Compound  Space group  System  Theory  Result
Al4AuCuHf6  I4/mmm, #139  -  DFT (r2SCAN)  bulk modulus K 124 GPa
C10H6S2  P-1  at 4 GPa  HSE06+D3(BJ)  theoretical band gap Eg 2.69 eV